Simulation summary

Formula & Symmetry & System & Theory & Remark & Result \\
\hline
Ta$_{6}$PdPt & Pm$\bar{3}$, cubic & - & DFT-LDA & - & density of states N(E) averaged over approximately E$_{F}$ ± 0.2 eV 1.075 states/eV per atom \\
Sc$_{2}$O$_{3}$ & Pbca, orthorhombic & +2.4% equibiaxial strain in (100) & HSE06 hybrid DFT & - & electron effective mass 2.36 m_0 \\
V$_{2}$NbCo$_{3}$ & P4/mmm, tetragonal & - & RPA@PBEsol & doubtful: it includes the strain energy of another functional's geometry & enthalpy of formation -0.07 eV per atom \\
C$_{16}$H$_{22}$Br$_{6}$F$_{2}$N$_{2}$Pb & P$\bar{1}$, triclinic & - & HSE06+D3 & - & calculated smallest direct gap 2.153 eV \\
HfFePd6 & P4/mmm & -1.6% biaxial strain in the (001) plane & HSE12s & - & density of states N(E) averaged over approximately E$_{F}$ ± 0.2 eV 0.190 states/eV per atom; electron spin polarization in an energy window around E$_{F}$ -1.83 %; maximum local spin moment 4.080 Bohr magnetons \\
Ti$_{2}$CuAl & Pmmm, orthorhombic & at 12 GPa & DFT-LDA & - & calculated bandgap 0.00 eV \\
Mo & Im$\bar{3}$m, cubic & +1.2% strain applied along the [001] axis & PET-MAD-S 1.6 (machine-learned potential) & - & strain-induced change in total energy 1.722 meV/atom; σ (uniaxial, tension positive) 2.926 GPa \\
RbLiCuAs & P2$_{1}$/m, monoclinic & +2% equibiaxial strain in (001) & DFT (PBEsol) & - & calculated bandgap 0.47 eV \\
FeNi3Ag & Cmcm & - & MGGAC & - & density of states N(E) averaged over approximately E$_{F}$ ± 0.2 eV 0.590 states/eV per atom; electron spin polarization in an energy window around E$_{F}$ -49.85 %; maximum local spin moment 3.237 Bohr magnetons \\
NbCo2 & P63/mmc & - & PBEsol+DMFT & - & largest long-lived d-shell local moment in the paramagnetic state 0.329 Bohr magnetons; largest instantaneous d-shell magnetic moment 1.754 Bohr magnetons; quasi-particle mass in units of the bare band mass 1.417 \\
TiWCN & R3m & - & WC & - & density of states N(E) averaged over approximately E$_{F}$ ± 0.2 eV 0.335 states/eV per atom; average Fermi velocity 6.226 10⁵ m/s \\
Ti3WSe3Te5 & P3m1 & - & rev-vdW-DF2 & - & calculated bandgap 0.00 eV \\